Calculated properties

formula; case; functional; remark; thermodynamic energy threshold E_thr at 0 K [eV]
gas-phase dissociative electron attachment e⁻ + Sn(tBu)(NMe2)2 → Sn(NMe2)2⁻ + tBu; -; B2GP-PLYP-D3(BJ)//ωB97X-D3(BJ); not checked against measurements; 0.14
the gas-phase dissociative electron attachment e⁻ + GeCl2(NH2) → GeCl(NH2) + Cl⁻; -; B2GP-PLYP-D3(BJ)//ωB97X-D3(BJ); not checked against measurements; -1.61
gas-phase dissociative electron attachment e⁻ + Al(vinyl)Cl2 → Al(vinyl)Cl⁻ + Cl; -; PBE0-D3(BJ)//ωB97X-D3(BJ); not checked against measurements; 3.43
MoCl3(NH2)⁺ + Cl + 2e⁻ channel in electron ionization of gaseous MoCl4(NH2); -; CCSD(T)//ωB97X-D3(BJ); "not checked against measurements; some of this molecule's thresholds have a large triples correction"; 10.48
gas-phase dissociative ionization e⁻ + ZnEt2(NCMe) → ZnEt2 + MeCN⁺ + 2 e⁻; NCMe: acetonitrile; ωB97M-V//ωB97X-D3(BJ); not checked against measurements; 12.08
reaction C2F5CH=CH2(g) + e⁻ → CF3CF2CHCH⁻(g) + H(g); parent molecule: 3,3,4,4,4-pentafluoro-1-butene; ωB97M-V//ωB97X-D3(BJ); not checked against measurements; 2.97
gas-phase dissociative ionization e⁻ + AlMe(acac) → Al(acac) + CH3⁺ + 2 e⁻; acac: acetylacetonato; ωB97M-V//ωB97X-D3(BJ); not checked against measurements; 11.50
gas-phase dissociative electron attachment e⁻ + GaMePh → GaPh + CH3⁻; -; PBE0-D3(BJ)//ωB97X-D3(BJ); not checked against measurements; 1.51